| Crystal | Symmetry | Case | Functional | Remark | Result |
|---|---|---|---|---|---|
| an O vacancy holding one H in amorphous Ga-Zn oxide (Ga:Zn = 1:5) | - | charge +1, with H bonded to Ga at 1.67 Å, Zn at 1.93 Å, Zn at 2.12 Å, and 2.81 Å from the nearest O | r²SCAN | a learned potential made the glass; this method's wavenumbers just missed their lab check | highest harmonic vibrational frequency of H 1498 cm^-1; QTAIM charge of H -0.48 e |
| the aqueous cleavage of the Al-O bond of Al(OH)F(H2O)-OAl(OH)2(H2O) (a cluster model of Al2O3) by acid hydrolysis with H3O⁺ | - | 3 further explicit waters, etchant at 1 mol/L, hydrolysis | ωB97M-V/SMD//B3LYP-D4 | this method missed its lab check; the metal has fewer neighbors than in many solids, so may react far more easily than its film; the metal may hold too few waters; ωB97M-V's barriers on metals are below measured ones; forms with a further bridge, which can be much lower, were left out | electronic part (gas phase) of the Gibbs activation barrier at 25 °C 108.9 kJ mol⁻¹; implicit solvation contribution to the free energy barrier at 25 °C -55.0 kJ mol⁻¹; zero-point energy contribution to the Gibbs free energy of activation at 25 °C 0.9 kJ mol⁻¹; thermal enthalpy part of the Gibbs energy barrier at 25 °C -6.1 kJ mol⁻¹; entropic component of the activation free energy (−TΔS, 25 °C) 14.2 kJ mol⁻¹ |
| gaseous Cu2(C14H25N2O)2 (C14H25N2O has SMILES COC(=NC1CCCCC1)[N-]C1CCCCC1) | - | from the crystal with space group P21/c, 2 formula units per primitive cell | rev-vdW-DF2 | - | electric dipole moment 0.07 D; average Cu–N bond length 1.872 Å; mean bridged Cu-Cu distance 2.450 Å |
| free pair of neutral potassium and iridium atoms | - | lowest electronic state found, classical scattering by the repulsive part of the potential, by centre-of-mass energy | scalar-relativistic ωB97M-V | not checked against measurements | transport cross section at 100 eV 4.16 Å²; transport cross section at 300 eV 2.65 Å²; transport cross section at 1000 eV 1.48 Å²; transport cross section at 3000 eV 0.772 Å² |
| low-density amorphous structure of InGaZnO4 at 4.75 grams per cubic centimetre | - | O atom (bonded to 2 Ga and 1 Zn; 2.97 Å from the defect) at interstitial H (charge -1; as a hydroxyl; nearest metals Ga at 2.4 Å, Zn at 2.6 Å, In at 2.6 Å, Ga at 3.0 Å and Ga at 3.1 Å) | HSE06 on r²SCAN geometries | such values missed their lab check; a learned potential made the glass; metals trap two of the electrons, and in HSE06 such forms are almost never as stable as charge +1; includes a lasting rearrangement of the glass | electric quadrupole coupling constant C_Q of the O-17 nucleus 5.01 MHz |
| 4-layer MoS2 with AbA BcB CbC BaB stacking | - | sites lettered from the bottom, anions in capitals | optB86b-vdW | not checked against measurements | mean on-site electrostatic potential of layer 2 with respect to that of layer 1 (layers labeled from the bottom) -50.4 mV; mean on-site electrostatic potential of layer 3 with respect to that of layer 2 (layers labeled from the bottom) -1.2 mV; mean on-site electrostatic potential of layer 4 with respect to that of layer 3 (layers labeled from the bottom) -65.3 mV |
| c-AsB | - | Zr incorporated on the B sublattice, charge +1, Zr relaxed off the site, no free-carrier scattering, 1e20 defects/cm³ | PBEsol (partly with r²SCAN force constants) + T-matrix and Boltzmann transport | the same calculation in r2SCAN missed its lab check on dopants that give free carriers; from a small supercell, whose images affect the defect strongly | LTC at 300 K with a 20 nm boundary MFP 14.9 W/(m K); LTC at 300 K with a 100 nm boundary MFP 30.8 W/(m K); LTC at 300 K with a 1000 nm boundary MFP 49.6 W/(m K) |
| amorphous In-Ga-Zn oxide (In:Ga:Zn = 2:2:1) | - | O atom (bonded to 1 In and 2 Ga; 3.98 Å from the defect) at interstitial H (charge -1; as a hydroxyl; nearest metals Zn at 2.5 Å, Ga at 2.5 Å, In at 2.8 Å, Zn at 2.8 Å and In at 3.0 Å) | r²SCAN | such values missed their lab check; a learned potential made the glass; metals trap two of the electrons, and in HSE06 such forms are almost never as stable as charge +1 | electric quadrupole coupling constant C_Q of the O-17 nucleus 4.73 MHz; EFG tensor asymmetry 0.57 |
| the reaction Si2H6* → SiH3SiH2* + H* on Si-terminated NbSi2(10-12) | - | - | optB88-vdW//rev-vdW-DF2 | the same calculation in rev-vdW-DF2 missed its lab check; it probably has a faster way to split | intrinsic activation energy of the surface step, from the adsorbed reactant 0.01 eV; transition-state energy referenced to the vapor-phase reactant -0.81 eV |
| cubic Al2Y | Fd-3m, cubic | Y_Al–V_Al defect complex | RPBE | the same calculation in r2SCAN missed its lab check on diffusion in compounds | effective E_f of the defect in stoichiometric material at 300 °C 2.82 eV |
| a shorted capacitor of wurtzite Al0.75Sc0.25N (0001) between Zr-ended ZrB2(0001) electrodes | - | 8 cation planes thick, ordered alloy with zigzag chains of the rarer cation, AlB2-type ZrB2 strained to fit the film, abrupt single-domain model | TASK on r²SCAN+rVV10 geometries | not checked against measurements; carriers spilled into the film in r2SCAN+rVV10, so barriers and fields reflect a pinned band edge, not the interface | normal component of the electric field within the film (negative if directed against the polarisation) 12.5 MV/cm |
| gas-phase reaction VOCl3 → VCl3 + O | - | - | ωB97M-V//PBE0-D3(BJ) | not checked against measurements; unsure, as CCSD(T) disagrees | bond-breaking enthalpy at 298 K 489.6 kJ mol⁻¹; Gibbs free energy change of the reaction at 298 K and 1 bar 442 kJ mol⁻¹; Gibbs free energy change of the reaction at 500 K and 1 bar 410 kJ mol⁻¹; Gibbs free energy change of the reaction at 700 K and 1 bar 378 kJ mol⁻¹ |
| Mg and Si co-doped wurtzite AlN (16.7% and 16.7% of cation sites, respectively) | - | (0001) film at -3% biaxial strain, one quasi-random Al32Mg8Si8N48 cell | r²SCAN+rVV10 | - | Al effective coordination number 3.9; average bond length of Al 1.857 Å; Mg effective coordination number 3.9; average bond length of Mg 1.993 Å; Si effective coordination number 3.9; average bond length of Si 1.749 Å |
| missing N atom near the interface of a SiO2 film on GaN(1-100) | - | 1.8 Å into the GaN from interface 2, at a site bonded to 4 Ga, Fermi level at the VBM of GaN, against N2 molecules | HISS | one site in one model; the defect moves or rebonds away from this site; a charge may be bound only by the small cell; not checked against measurements | formation energy (q = +2) -1.53 eV |
| O vacancy near the interface of SiO2 on polar 4H-SiC surfaces | - | 0.9 Å into the amorphous SiO2 from interface 1, the Si face, (0001), of 4H-SiC against SiO2, total charge 0, reaction: Si-Si + H2O → Si-OH + H-Si | HISS + transition-state theory with a kT/h prefactor | one path at one site in one model; the bonds that change differ from those named; an end point may not be fully relaxed; more than one step, with one saddle converged; not checked against measurements | log10(kf/s⁻¹) with zero-point energy correction at 125 °C -11.3; log10(kf/s⁻¹) with zero-point energy correction at 400 °C -1.2; log10 of the ZPE-corrected reverse rate constant in s⁻¹ at 125 °C -18.1; log10 of the ZPE-corrected reverse rate constant in s⁻¹ at 400 °C -5.2 |
| gas-phase reaction InMe2(dmp) → InMe2 + dmp | - | dmp: 3-dimethylaminopropyl | PBE0-D3(BJ) | not checked against measurements | bond-breaking enthalpy at 298 K 302.5 kJ mol⁻¹; ΔS of reaction at T = 298 K and p = 1 bar 221 J/(mol K) |